Computed values

CsBiGe₂O₆ in Pm, no. 6 / r²SCAN / formation energy from the elements: -1.66 eV atom⁻¹
ordered LiMgHg₀.₅Cd₂.₅ in R3̄m, no. 166 / r²SCAN / formation energy from the elements: -0.19 eV atom⁻¹
Cs₂Tc₃Ge₃ in P6̄m2, no. 187 / r2SCAN+rVV10 / formation energy from the elements: -0.09 eV atom⁻¹
In₃AsSe₂I₂ in Imm2, no. 44 / r2SCAN+rVV10 / formation energy from the elements: -0.57 eV atom⁻¹
SrAg₂Tl in Fm3̄m, no. 225 / r²SCAN / formation energy from the elements: -0.16 eV atom⁻¹
β-SnSe in Cmcm / vdW-DF-cx / formation energy from the elements: -0.45 eV atom⁻¹ [lab value: formation enthalpy -94.5 kJ/mol (β, 298 K)]
In₃AsSe₃ in P6₃mc, no. 186 / r2SCAN+rVV10 / formation energy from the elements: -0.57 eV atom⁻¹
TaHgPbBi in P4/nmm / r²SCAN / formation energy from the elements: 0.11 eV atom⁻¹
RbH₂Br₂Cl in Imm2, no. 44 / r2SCAN+rVV10 / formation energy from the elements: -0.97 eV atom⁻¹
CaGeH in Cmcm, no. 63 / r²SCAN / formation energy from the elements: -0.57 eV atom⁻¹
YNiAsH in P3m1, no. 156 / r²SCAN / formation energy from the elements: -0.99 eV atom⁻¹
Rb₂(IO₃)(NO₃) in Pc, no. 7 / r2SCAN+rVV10 / formation energy from the elements: -1.07 eV atom⁻¹
Sr₂AsI in R3̄m, no. 166 / r2SCAN+rVV10 / formation energy from the elements: -1.71 eV atom⁻¹
Ba2PbO3 in P321 / r2SCAN+rVV10 / formation energy from the elements: -2.26 eV atom⁻¹
Li3CaCu2 in P6/mmm / PBEsol / formation energy from the elements: 0.03 eV atom⁻¹
ScZr₃Ni₂ in Cmcm, no. 63 / r²SCAN / formation energy from the elements: -0.28 eV atom⁻¹
Li₅Tl₂Sb in I4/mmm, no. 139 / r²SCAN / formation energy from the elements: -0.40 eV atom⁻¹
CaPt₂As₂ in P4/nmm, no. 129 / r²SCAN / formation energy from the elements: -0.78 eV atom⁻¹
beta-PbO in Pbcm / r²SCAN / formation energy from the elements: -1.24 eV atom⁻¹ [lab value: formation enthalpy -217.3 kJ/mol (massicot (yellow), 298.15 K)]
BeC7N2 in I-4m2 / r²SCAN / formation energy from the elements: -0.05 eV atom⁻¹
CaBi₂Te₄ in R3̄m, no. 166 / optB86b-vdW / formation energy from the elements: -0.62 eV atom⁻¹
NaCdP in P4/nmm, no. 129 / r2SCAN+rVV10 / formation energy from the elements: -0.40 eV atom⁻¹
rock-salt BaSe in Fm-3m / r2SCAN+rVV10 / formation energy from the elements: -2.39 eV atom⁻¹ [lab value: formation enthalpy -364 kJ/mol (cubic)]
HfO in Pm3̄m, no. 221 / r²SCAN / formation energy from the elements: -2.60 eV atom⁻¹
Nb2CuBe2 in P4/mbm / r²SCAN / formation energy from the elements: -0.11 eV atom⁻¹
MgAuP in F4̄3m, no. 216 / r²SCAN / formation energy from the elements: -0.38 eV atom⁻¹
LaBiWO₆ in Pc, no. 7 / r²SCAN / formation energy from the elements: -2.53 eV atom⁻¹
KNbMoO₆ in Cm, no. 8 / r²SCAN / formation energy from the elements: -2.46 eV atom⁻¹
Zn₃NbN₄ in P4̄3m, no. 215 / r²SCAN / formation energy from the elements: -0.33 eV atom⁻¹
Hg₂SnF₆ in C2/m, no. 12 / r2SCAN+rVV10 / formation energy from the elements: -2.11 eV atom⁻¹
Y5Si3 in P63/mcm / r2SCAN+rVV10 / formation energy from the elements: -0.80 eV atom⁻¹
CaPbO₃ in C2/m, no. 12 / r²SCAN / formation energy from the elements: -1.73 eV atom⁻¹